MgGeTeO₆ [P312, No. 149]
functional: HSE06
CBM effective mass: 0.37 m0

LiMg₂AlSe₄ [I-4, No. 82]
functional: r2SCAN
εs: 7

Sc₂AlN₃ [I4/mmm, No. 139]
functional: HSE06
computed energy band gap: 1.3 eV

RuCu₂Ag [P3m1, No. 156]
functional: r2SCAN
crystal density: 10.26 g/cm^3
mean nearest-neighbour distance: 2.579 angstrom
lattice parameter a: 2.664 angstrom
lattice parameter c: 8.845 angstrom
average distance from the Cu site to its 12 nearest neighbors: 2.632 angstrom